DFT results

rhombohedral RbHoO2 (0001)/cubic K2O (111) by r²SCAN+rVV10 => work of separation 0.742 J/m², shortest distance across 2.59 Å, interface dipole -1.37 eV
Im-3m V(100) on Pm-3m TiRu(100), fit 2 by r²SCAN+rVV10 => work of separation 6.84 J/m², shortest distance across 2.61 Å, contact potential -0.269 eV
orthorhombic Ba2ZnBi2 (110)/rhombohedral InSe (0001) by r²SCAN+rVV10 => work of separation 0.365 J/m², shortest distance across 3.29 Å, interface dipole -1.58 eV
P-3m1 Rb2PtC2(11-20) on I-42d CuGaS2(103) by r²SCAN+rVV10 => work of separation 0.966 J/m², shortest distance across 2.07 Å, interface dipole -2.63 eV
hexagonal Mg (0001)/hexagonal Ti2GaC (0001) by r²SCAN+rVV10 => work of separation 3.04 J/m², shortest distance across 3.07 Å, contact potential -0.972 eV
tetragonal Sr2TiO4 (001)/orthorhombic SiS2 (010) by r²SCAN+rVV10 => work of separation 0.287 J/m², shortest distance across 3.24 Å, interface dipole 0.153 eV
cubic Mo3Si (110)/half-Heusler NbFeSb (110) by r²SCAN+rVV10 (remark: this method failed a lab check: work of separation) => work of separation 4.28 J/m²
cubic Gd2O3 (110)/cubic CsPbBr3 (110) by r²SCAN+rVV10 => work of separation 0.772 J/m², shortest distance across 2.13 Å, interface dipole -2.19 eV
δ-Ni2Si (101)/hexagonal PtSn (10-10) by r²SCAN+rVV10 => work of separation 2.34 J/m², shortest distance across 2.45 Å, contact potential 0.487 eV
orthorhombic Hf3AlN (001)/trigonal CaMg2Bi2 (0001) by r²SCAN+rVV10 (remark: this method failed a lab check: work of separation) => work of separation 1.42 J/m²
cubic SrPd2 (110)/cubic TaN (100) by r²SCAN+rVV10 => work of separation 1.98 J/m², shortest distance across 2.19 Å, contact potential 0.724 eV
TiSi2 (001) [Fddd]/cubic MgAg (111) by r²SCAN+rVV10 => work of separation 2.09 J/m², shortest distance across 2.46 Å, contact potential -0.0956 eV